First-principles data

With PBEsol, we obtain for a v_Si[0] center (4-fold site) in CuZrSi2 (space group P4/nmm) (32-atom supercell, elemental reference states) a formation enthalpy of 2.52 eV.

Calculations on the (100) surface of MgCuO2 (space group Pmn21) (6.6 Å film) with PBEsol yield an electron affinity of 5.24 eV.

With HSE06, we obtain for a (001)-oriented ordered Hf0.25Zr0.75O2 surface (space group Immm) (6.9 Å thick) an ionisation energy of 8.46 eV.

With PBE, we obtain for a (10-11)-oriented hcp Rh surface (space group P63/mmc) (8.2 Å thick) a DOS near EF (about ±0.2 eV) of 1.748 states/eV per atom.